Task: estimate the HSE06+D3(BJ)//r²SCAN+rVV10 result for an isolated N atom adsorbed on the basal plane of single-layer 1T-HfS₂ (remark: not checked against measurements; the adatom is metastable, as it's lower once it enters or rearranges the surface).
Answer: adatom adsorption energy, E_ads = E(slab+atom) − E(slab) − E(atom) -1.613 eV

Q: What does r²SCAN+rVV10 give for the reaction Si-O + H2S → Si-SH + H-O of one molecule with one Si-O bond in amorphous SiOCN (hydrogen content 11 at.%, cell composition Si₄₀O₄₀N₁₈C₁₀H₁₄) (product state for one representative 1.62 Å bond, attacked Si coordinated to 3 O and 1 N, leaving O coordinated to 2 Si at 120° to that bond) (remark: the glass is a bond-switching model; the attacked bond doesn't fully break)?
A: The Bader charge on the attacked Si atom is 3.12 e, the net atomic charge of the leaving O from Bader analysis is -1.54 e, the Bader charge on the S atom of the molecule is -0.60 e and the AIM charge on the hydrogen atom being transferred is 0.68 e.

Q: What does RPBE//rev-vdW-DF2 give for the reaction I2* → 2 I* on Ru/Si-terminated CsCl-type RuSi(110) (remark: no saddle, as the path falls straight to the products; a reactant or product has no intact minimum)?
A: The peak energy of the proposed reaction pathway with respect to the gaseous reactant is -0.65 eV.

Task: estimate the r²SCAN+rVV10 result for the reaction Al-O + HCl → Al-Cl + H-O of one molecule with one Al-O bond in amorphous phase of Al₃O₃N (at one 1.76 Å bond picked as typical, with the attacked Al bonded to 2 O and 2 N, and the leaving O to 3 Al at angles of 93° and 137° to the bond, with the molecule beside it, before it reacts) (remark: a learned potential made the glass).
Answer: Al···O separation of the attacked centre and the leaving atom 1.78 Å, Al(attacked)–Cl(molecule) distance 2.74 Å, interatomic distance between the reacting molecule's Cl and the migrating H 1.29 Å and interatomic distance between the departing O and the migrating H 2.15 Å

Task: estimate the r2SCAN meta-GGA result for an O atom (bonded to 1 In and 3 Ga; 3.75 Å from the defect) at an O vacancy (charge +2; the missing O was bonded to 1 In and 2 Ga; nearest metals Ga at 2.1 Å, In at 2.1 Å, Ga at 2.2 Å, Ga at 2.6 Å and Ga at 3.4 Å) in amorphous indium gallium oxide with an atomic In:Ga ratio of 1:2 (remark: such values missed their lab check; a learned potential made the glass).
Answer: nuclear quadrupole coupling constant C_Q of ¹⁷O -2.53 MHz and electric field gradient asymmetry parameter 0.77

Q: What does r2SCAN meta-GGA give for an H atom (neighbours Zn at 1.66 Å (which has 3 O), Ga at 1.83 Å (4 O); nearest O at 2.40 and 2.54 Å) at an O vacancy holding one H (charge 0; as H on metal; the missing O was bonded to 2 Ga and 2 Zn; nearest metals Zn at 1.9 Å, Ga at 2.0 Å, Zn at 2.4 Å, Ga at 2.4 Å and Zn at 3.4 Å) in amorphous gallium zinc oxide with an atomic Ga:Zn ratio of 2:1 (remark: a learned potential made the glass; it may ionize in a larger cell; this form is never the stable one in HSE06)?
A: The s-orbital spin population in the atom's PAW sphere is 0.017 electrons.

Task: estimate the harmonic transition-state theory on RPBE//rev-vdW-DF2 result for the reaction HfNBr2* + H* → HfNBr* + HBr* on Hf/N-terminated HfN(100) (remark: freeing the products takes more than this barrier; a much lower path may exist; the path's real top is probably higher; only an estimate, as no saddle converged; a reactant or product has no intact minimum).
Answer: log10 k_fwd (s⁻¹ per site, unit coverages) at 200 °C -19.8, log10 k_fwd (s⁻¹ per site, unit coverages) at 300 °C -13.9 and log10 k_fwd (s⁻¹ per site, unit coverages) at 400 °C -9.7

Task: estimate the DFT (PBEsol) result for perovskite BaTiO₃ with 1 Bi_Ba and 1 Li_Ba substitutions in 8 formula units (most favorable arrangement found, cell and ions relaxed, space group P4mm, referred to pseudo-cubic axes a ≤ b ≤ c) (remark: not checked against measurements; the cell is polar, so this may be a frozen ferroelectric's response; includes local shifts around the defects).
Answer: ionic polarization calculated from formal charges 41.6 μC/cm²

Task: estimate the r²SCAN on HSE06 geometries result for the S_N–B_Al center in wurtzite aluminum nitride (charge 0, spin 1/2, about Cs symmetry, nucleus: S with 3 Al at 2.18 to 2.21 Å, part of the defect, 2.52 Å from the atom with the most spin) (remark: this charge is never the stable one; the isotropic part lacks core polarization).
Answer: isotropic ³³S hyperfine constant 1.37 MHz and dipolar part T of the ³³S hyperfine tensor (A∥ = A_iso + 2T) 0.17 MHz

Task: estimate the r²SCAN ΔSCF on r²SCAN+rVV10 geometries result for a Ti atom (in a molecule with no bond to the surface; bonded to 4 N) of intact adsorbed Ti(NMe2)4 on β-Si3N4(0001) with 6.0 NH2 and 6.0 NH per nm² (coverage 0.67 per nm²) (remark: not checked against measurements; less sure for a transition metal in a compound).
Answer: core-level Ti 2p3/2 binding-energy shift (relative to Ti bonded to 4 N in gaseous Ti(NMe2)4) -0.58 eV, initial-state part of the Ti 2p3/2 shift (relative to Ti bonded to 4 N in gaseous Ti(NMe2)4) 0.19 eV and final-state (screening) part of the Ti 2p3/2 shift (relative to Ti bonded to 4 N in gaseous Ti(NMe2)4) -0.77 eV

Task: estimate the r²SCAN on HSE06 geometries result for Pt_Mg in B1 magnesium oxide (charge +1, spin 1/2, about D4h symmetry, nucleus: Pt with 6 O at 2.06 to 2.26 Å, part of the defect and with the most spin).
Answer: local spin population from Voronoi analysis 0.599 electrons

Q: What does PBEsol (partly with r²SCAN force constants) + T-matrix and Boltzmann transport give for Alᵢ in wurtzite gallium nitride (P6₃mc) (charge state +1, free-carrier scattering neglected, defect concentration 1 × 10²⁰ cm⁻³, directionally averaged) (remark: the same calculation in r2SCAN missed its lab check on dopants that give free carriers; the defect's scattering is probably a little low; rough, as an atom is too loosely held to be harmonic)?
A: The 300 K lattice thermal conductivity with phonon MFPs boundary-limited to 20 nm is 14.2 W/m-K, the 300 K lattice thermal conductivity with phonon MFPs boundary-limited to 100 nm is 28.8 W/m-K and the 300 K lattice thermal conductivity with phonon MFPs boundary-limited to 1000 nm is 49.1 W/m-K.

Q: What does optB88-vdW//rev-vdW-DF2 give for the reaction Rh(CH2CHCH2)(CO)2* → Rh(CH2CHCH2)(CO)* + CO* on Rh(111) precovered with 7.9 CO per nm² (1.01 nm² cell) (remark: the same calculation in rev-vdW-DF2 missed its lab check on clean surfaces' barriers)?
A: The activation energy (Ea) relative to the adsorbed reactant state is 0.36 eV, the transition-state energy relative to the gas-phase reactant is -1.85 eV and the transition-state energy relative to that on the clean surface, both referenced to the gas phase is 1.14 eV.

Task: estimate the r2SCAN meta-GGA result for TiO2 (P42/mnm) (rutile-type structure, in shear on (110) along [001], other stresses relaxed) (remark: past the first instability in r2SCAN).
Answer: volumetric strain at a shear strain of 24.5% 1.7 %, volumetric strain at a shear strain of 26.2% 1.9 % and volumetric strain at a shear strain of 28% 2.3 %

Q: What does DD-PBE0 on HSE06 geometries give for F on O's site next to Hf on Zr's site in monoclinic ZrO2 (P21/c) (charge 0, spin 1/2, on the O site with 3 Zr at a mean 2.09 Å, about C1 symmetry, nucleus: Zr with 6 O at 2.12 to 2.26 Å and 1 F at 2.23 Å, with the most spin) (remark: hardly checked against measurements for such a metal; much of the isotropic part may be the PAW potential's error; the isotropic part is numerically unsure by about 3 MHz; the orbital term is left out, and may be large; the isotropic part lacks core polarization)?
A: The ⁹¹Zr isotropic hyperfine coupling constant is 82.5 MHz.

Task: estimate the r²SCAN+rVV10 result for the band of the C-H stretch of CH3 bonded to C (mixed with the antisymmetric C-H stretch of CH2 bonded to C and Zn; one mode per cell) at the reacting site after the step Hf-O-H* + ZnEt2 → Hf-O-ZnEt* + C2H6 (earlier: HfCl4 binds at O-H and loses Cl as HCl, then H2O replaces the grafted group's Cl with OH, releasing HCl (three times)) on α-cristobalite SiO2(101) with 4.9 single silanols per nm² (1.6 nm² cell) (remark: such values missed their lab check in r2SCAN+rVV10; the product may have lower forms).
Answer: harmonic vibrational frequency 3057 cm⁻¹, Morse-corrected vibrational frequency 2923 cm⁻¹ and harmonic band position after H → D exchange 2262 cm⁻¹

Q: What does optB88-vdW//rev-vdW-DF2 give for the reaction Ir(cod)(Cp)* → Ir(cod)* + (Cp)* on Ir(211) precovered with 5.5 H per nm² (1.82 nm² cell, cod: 1,5-cyclooctadiene) (remark: the same calculation in rev-vdW-DF2 missed its lab check on clean surfaces' barriers; a lower path may have been missed)?
A: The transition-state energy relative to the gas-phase reactant is -2.68 eV.

Q: What does rev-vdW-DF2//r²SCAN+rVV10 give for TiSi₂(C54)(001), rearranged from the bare surface, at 3.8 adsorbed O per nm² (1.57 nm² supercell) (remark: a rebuilt layer, which a real surface needn't reach)?
A: The WF is 4.64 eV and the work function change relative to the unmodified surface is 0.06 eV.

Q: What does LAK on r²SCAN geometries give for a Ga atom (bonded to 4 O; 2.60 Å from the defect) at interstitial H (charge -1; as H on metal; nearest metals Ga at 1.5 Å, Ga at 2.6 Å, Ga at 3.4 Å, Ga at 3.4 Å and Ga at 3.5 Å) in Ga₂O₃ (amorphous) (remark: such values missed their lab check; a learned potential made the glass; usually not the lowest form at this charge)?
A: The ⁷¹Ga quadrupole coupling C_Q (eQV_zz/h) is -19.9 MHz.

Q: What does optB88-vdW//rev-vdW-DF2 give for CH3N(CH)CH2 adsorbed on Al-terminated Ni2Al3(10-11) (remark: the same calculation in rev-vdW-DF2 missed its lab check)?
A: The energy of formation from CH₄(g), NH₃(g) and H₂(g) is 1.94 eV.

Task: estimate the PBEsol on HSE06 geometries result for the Ti_Hf–Si_Hf center in zircon-type hafnium silicate (charge +1, spin 1/2, about C1 symmetry, nucleus: Ti with 7 O at 1.88 to 2.17 Å, part of the defect, 5.41 Å from the atom with the most spin).
Answer: local spin population from Voronoi analysis -0.001 electrons

Task: estimate the DD-RSH-CAM result for Bi on Se's site in cristobalite-like GeSe2 (I-42d) (remark: a charge may not be stable; this method missed its lab check).
Answer: most positive thermodynamically stable charge state 3 e

Task: estimate the r²SCAN+rVV10 result for a self-supporting (101)-cut sheet of tetragonal anatase (I41/amd) TiO₂ made up of 6 layers of cations (2 × 1 lateral supercell, no passivation, Ga_Ti ×2 and V_O ×1 per 39 Å² cell, dopants in the mid-slab layers) (remark: not checked against measurements).
Answer: solution energy (taking up β-Ga2O3 and giving off rutile TiO2) 0.977 eV per Ga and absolute value of the change in the vacuum potential jump on dopant incorporation 0.05 eV

Task: estimate the HSE06 hybrid DFT result for V_Ge near the interface of a pseudomorphic Ge film on Si(001) (8.0 Å into the Ge from interface 1, Ge coordination 4) (remark: one site in one model).
Answer: net magnetic moment (spin only) in charge state -2 0.00 μ_B and R_min(Ge-Ge) across the vacancy (charge -2) 2.75 Å

Task: estimate the r²SCAN+rVV10 result for the etch step *Ru + *Br → RuBr(g) (the Ru is an adatom, and takes Br from the terrace) on Br-covered Ru(101̄0) (1.1 Br atoms per nm² on the terrace) (0.92 nm² supercell) (remark: not checked against measurements; another form of the site takes a further ligand with no barrier; r2SCAN+rVV10's magnetism here may be an artefact; the open-shell product is less sure).
Answer: E_rxn to the isolated products 6.30 eV

Task: estimate the r²SCAN+rVV10 on rev-vdW-DF2 geometries result for an ordered monolayer of the carboxylic acid C11H5F17O2 (R-COOH → RCOO* + ½ H2, R = 1H,1H,2H,2H-perfluorodecyl) on clean cobalt (0001) surface (packing density 2.72 molecules/nm², 1 per supercell) (remark: not checked against measurements).
Answer: energy of reaction per attached molecule starting from the unfunctionalised substrate and the gas (negative if downhill) -1.70 eV and WF of the uncoated surface 5.11 eV

Task: estimate the RPBE//r²SCAN+rVV10 result for the reaction CH3* + H* → CH4(g) (recombinative desorption) at two bonded surface atoms (Ga-CH3 and As-H) on otherwise clean GaAs(110) under −1.5% in-plane strain (1.31 nm² supercell) (remark: not checked against measurements).
Answer: energy of reaction to the separated products -0.74 eV, surface reaction energy excluding product desorption -0.59 eV and E_des of the gaseous product -0.15 eV

Q: What does HSE06 + one-dimensional multiphonon theory give for Pt on Ge's site in rutile GeO2 (P42/mnm) (net spin 1 μB at charge +1 and 0 μB at charge 0) (remark: such values missed their lab check badly, and real capture can be far faster)?
A: The direct multiphonon hole capture cross-section at room temperature, charge state 0 is 5.1e-15 cm², the direct multiphonon hole capture cross-section at 150 K, charge state 0 is 7.5e-15 cm², the direct multiphonon hole capture cross-section at 450 K, charge state 0 is 4e-15 cm², the hole capture coefficient Cp at room temperature by direct multiphonon capture, initial charge state 0 is 5.3e-08 cm³/s and the local Arrhenius activation energy of the cross-section for capturing a hole at charge 0, near 300 K is -0.02 eV.

Q: What does HSE06 hybrid DFT give for near-interface H interstitial in HfSiO₄/Si(001) (0.1 Å into the amorphous HfSiO4 from interface 2, the lower (001) face of Si against HfSiO4, bonded to 2 Si at charge +1, bonded to 1 Si at charge -1) (remark: one site in one model; shallow levels aren't counted)?
A: The ground-state charge state in the p-type limit (EF at the Si VBM) is 1 e and the charge state of lowest formation energy at the Si conduction band minimum is -1 e.

Q: What does r²SCAN+rVV10 give for the reaction N-H* + Sn(NMe2)4 → N-Sn(NMe2)3* + HNMe2 (first ligand exchange) on NH₂/H-terminated Si(100)-(2×1) (one of each per dimer, all NH₂ on the same side of the dimer row) (cell area 1.18 nm²)?
A: The saddle-point distance R(H···N) of the bond formed in the reaction is 1.31 Å, the saddle-point distance R(Sn···N) of the bond formed in the reaction is 2.40 Å, the saddle-point distance R(N···H) of the bond broken in the reaction is 1.31 Å, the saddle-point distance R(Sn···N) of the bond broken in the reaction is 2.15 Å and the saddle-point imaginary-mode frequency (lower bound) is 1222 cm⁻¹.

Q: What does r²SCAN-D4//ωB97X-D3(BJ) give for the reactant complex of the gas-phase oxygen transfer Ir(C2H4)(acac) + N2O → IrO(C2H4)(acac) + N2 (singlet; acac: acetylacetonate) (remark: not checked against measurements; strong spin-orbit coupling is left out)?
A: The relative enthalpy at 298 K (vs. separated reactants) is -159.5 kJ/mol.

Task: estimate the HSE06 hybrid DFT result for Br adatom on free-standing monolayer 2H-MoSe₂ (remark: a charge is only barely stable; such values missed their lab check).
Answer: (+1/0) level relative to the valence band maximum 0.08 eV, (+1/0) level's depth below the conduction band minimum 1.89 eV and vacuum-aligned ε(+1/0) -5.64 eV